{"formula": "cristobalite-like GeSe2", "sg": "I-42d", "case": "interstitial B", "xc": "r2SCAN+rVV10", "remark": "the spin is unsure; a lower state may be missing", "unpaired electrons (charge -3)": 0.0}
{"formula": "ordered ZnSe0.25S0.75", "sg": "#215", "case": "vanadium replacing Zn, alloy with ordered site occupancies", "xc": "r²SCAN", "unpaired electrons (charge +1)": 2, "unpaired electrons (charge 0)": 3, "local moment on the V atom (charge +1, in its PAW sphere) [μB]": 1.88, "local moment on the V atom (charge 0, in its PAW sphere) [μB]": 2.51}
{"formula": "rutile GeO2", "sg": "#136", "case": "C replacing O", "xc": "r²SCAN", "unpaired electrons (charge +6)": 0.0, "unpaired electrons (charge +4)": 0.0}
{"formula": "ordered Ga0.75Al0.25P", "sg": "#215", "case": "As replacing Al, alloy with ordered site occupancies", "xc": "r²SCAN", "unpaired electrons (charge +2)": 0.0, "unpaired electrons (charge +1)": 1, "unpaired electrons (charge 0)": 0.0, "unpaired electrons (charge -1)": 1, "local moment on the As atom (charge +1, in its PAW sphere) [μB]": 0.08, "local moment on the As atom (charge -1, in its PAW sphere) [μB]": 0.19}
{"formula": "Si2CN4", "sg": "#41", "case": "Zn replacing Si", "xc": "r²SCAN", "unpaired electrons (charge -1)": 1, "unpaired electrons (charge -2)": 0.0}
{"formula": "ordered Ga0.5Al0.5Sb", "sg": "#115", "case": "Hf replacing Ga, alloy with ordered site occupancies", "xc": "r2SCAN+rVV10", "unpaired electrons (charge +1)": 0.0, "unpaired electrons (charge 0)": 1, "local moment on the Hf atom (charge 0, in its PAW sphere) [μB]": 0.47}
{"formula": "HfZrO4", "sg": "P-1", "case": "Re on Zr's site, an ordered alloy", "xc": "r²SCAN", "remark": "the spin is unsure", "unpaired electrons (charge +3)": 0.0, "unpaired electrons (charge +2)": 1, "unpaired electrons (charge +1)": 2, "unpaired electrons (charge 0)": 3, "unpaired electrons (charge -1)": 2, "unpaired electrons (charge -2)": 1}
{"formula": "ferroelectric Ta2Bi2SrO9", "case": "Ir replacing Ta", "xc": "r²SCAN", "remark": "the spin is unsure", "unpaired electrons (charge -2)": 0.0, "local moment on the Ir atom (charge +3, in its PAW sphere) [μB]": 0.62, "local moment on the Ir atom (charge +2, in its PAW sphere) [μB]": 1.02, "local moment on the Ir atom (charge +1, in its PAW sphere) [μB]": 1.47, "local moment on the Ir atom (charge 0, in its PAW sphere) [μB]": 1.07, "local moment on the Ir atom (charge -1, in its PAW sphere) [μB]": 0.62}
{"formula": "bromellite (BeO)", "case": "Fe interstitial defect", "xc": "r²SCAN", "remark": "a lower state may be missing; the guest may have taken a host atom's site", "unpaired electrons (charge +3)": 5, "unpaired electrons (charge +2)": 4, "local moment on the Fe atom (charge +3, in its PAW sphere) [μB]": 4.01, "local moment on the Fe atom (charge +2, in its PAW sphere) [μB]": 3.52}
{"formula": "orthorhombic GeSe", "case": "Pd replacing Ge", "xc": "r2SCAN+rVV10", "remark": "the spin is unsure", "unpaired electrons (charge 0)": 0.0, "unpaired electrons (charge -1)": 1, "unpaired electrons (charge -2)": 0.0, "local moment on the Pd atom (charge -1, in its PAW sphere) [μB]": 0.35}
{"formula": "sphalerite ZnTe", "case": "Rh replacing Zn", "xc": "r2SCAN+rVV10", "remark": "the spin is unsure", "unpaired electrons (charge 0)": 3, "unpaired electrons (charge -1)": 2, "unpaired electrons (charge -2)": 1, "local moment on the Rh atom (charge 0, in its PAW sphere) [μB]": 1.63, "local moment on the Rh atom (charge -1, in its PAW sphere) [μB]": 1.26, "local moment on the Rh atom (charge -2, in its PAW sphere) [μB]": 0.69}